DFT results

gallium monoselenide, sheet, +2% in-plane biaxial strain by r²SCAN => conduction band minimum below the vacuum level 3.99 eV